Q: What does transition-state theory on r²SCAN+rVV10 give for a S adatom on Al(110) (remark: this method missed its lab check on barriers; a lower route may have been missed)?
A: The rate constant k$_{hop}$(25 °C) per path, easiest direction is 53000 s⁻¹, the rate constant k$_{hop}$(100 °C) per path, easiest direction is 2e+06 s⁻¹, the rate constant k$_{hop}$(250 °C) per path, easiest direction is 1.3e+08 s⁻¹ and the rate constant k$_{hop}$(400 °C) per path, easiest direction is 1.3e+09 s⁻¹.